[LAK] RuNiCuAl in P4mm (remark: doubtful): mean carrier speed at the Fermi energy = 3.014 10⁵ m/s
[DFT (LDA)] ordered Sn0.2Si0.8C in R3m, +3% [11-20] uniaxial strain: calculated VBM–CBM gap = 0.8 eV
[DFT-PBEsol] LiTiO2 in P4/mmm: volume = 8 Å^3/atom
[DFT-PBEsol] Ni3PdGe4 in Pm, +3% shear deformation between [001] and [010]: avg. NN distance r_NN = 2.361 angstrom, minimum first-shell coordination distance d_min of Ge = 2.300 angstrom, longest Ge–X distance (X = first-shell neighbor) = 2.849 angstrom
[DFT-PBE] ordered Si0.5Ge0.5 in P6_3mc, +1.5% shear deformation between [11-20] and [1-100]: E_strain = 0.892 meV atom⁻¹, shear stress τ = 0.875 GPa
[DFT-PBEsol] CrCdSTe in P3m1, +1% uniaxial strain along [1-100], other dimensions held: magnetic moment = 0.9 μB per atom
[TPSS] Ta2Nb2MoRuN6 in P-6: average DOS within approximately ±0.4 eV of the Fermi level = 0.592 states/eV per atom
[r2SCAN+D3(BJ)] TiSSe in P6_3mc: density = 4.252 g/cc, avg. NN distance r_NN = 2.456 angstrom, unit cell dimension a = 3.465 angstrom, cell length c = 11.94 angstrom, Ti-site bond length averaged over the 6 nearest neighbours = 2.482 angstrom
[PET-OMAD-S (machine-learned potential)] B13Si2 in R-3m: ΔH_f = 0.3 eV/atom
[DFT-PBEsol] Cd2V2O7 in Fd-3m, using the Cd2Ta2O7 cell parameters (remark: doubtful): hole effective mass (harmonic mean over directions) = 0.931 m_e
[DFT-PBEsol] Cu2CdSnO4 in P-3m1, biaxial ε_∥ = +2.4%, (0001) plane (remark: doubtful): average DOS within approximately ±0.2 eV of the Fermi level = 0.440 states/eV per atom
[DFT-PBEsol] Ba3ZrSn2O9 in Cmmm (remark: doubtful: it includes the strain energy of another functional's geometry): ΔH_f = -2.7 eV/atom
[GFN1-xTB (tight binding)] TiS2 in P-3m1, biaxial ε_∥ = +1.2%, (0001) plane (remark: doubtful: it relaxed to a cell whose proportions differ from the given one's by over 8%; without LO-TO splitting): highest-frequency Γ mode without LO–TO splitting = 308 cm-1
[DFT-PBE] ZrSe2 in Fm-3m (remark: doubtful): average DOS within approximately ±0.2 eV of the Fermi level = 0.458 states/eV per atom
[DFT-PBE] Au4InSn in C2, biaxial ε_∥ = -0.8%, (001) plane: average DOS within approximately ±0.2 eV of the Fermi level = 0.300 states/eV per atom
[LAK] VTaCSi in R3m, -2% uniaxial strain along [0001]: average DOS within approximately ±0.2 eV of the Fermi level = 0.828 states/eV per atom, mean carrier speed at the Fermi energy = 3.779 10⁵ m/s
[DFT-PBE] CdInAlO4 in R3m, under 15 GPa: unit cell dimension a = 3.248 angstrom, cell length c = 26.82 angstrom, density = 6.469 g/cc, avg. NN distance r_NN = 1.962 angstrom, minimum first-shell coordination distance d_min of Al = 1.815 angstrom, longest Al–X distance (X = first-shell neighbor) = 1.876 angstrom
[DFT-PBE] HfZrTi2N4 in Pmmm, biaxial ε_∥ = +1.6%, (010) plane: volume = 11 Å^3/atom
[DFT-PBE] HfTaC2 in R-3m, -1.5% biaxial strain in the (0001) plane: unit cell dimension a = 3.175 angstrom, cell length c = 31.87 angstrom, density = 13.73 g/cc, avg. NN distance r_NN = 2.251 angstrom, minimum first-shell coordination distance d_min of Hf = 2.278 angstrom, longest Hf–X distance (X = first-shell neighbor) = 2.303 angstrom [expt.: unstrained Ta0.5Hf0.5C (alloy, rock salt, Fm-3m): density = 13.6 g/cm³ (X-ray diffraction)]
[optB88-vdW] Ga2SeS in P-6m2: electron effective mass = 0.15 m_e
[PET-OMat-S (machine-learned potential)] Fe6Co5Ni in Cmmm: wavenumber of the lowest-lying optical phonon at the Brillouin zone centre (negative if imaginary) = 105.5 cm-1
[HSE06@PBE] YIn2N3 in Immm, +1.6% biaxial strain in the (001) plane: calculated smallest direct gap = 1.278 eV
[SevenNet-0 (machine-learned potential)] FeRhPdNi in Pmmm (remark: doubtful: it relaxed to a cell whose proportions differ from the given one's by over 8%): ΔH_f = 0.0 eV/atom
[DFT-PBEsol] cubic Ag2O in Pn-3m: C44 = -2.33 GPa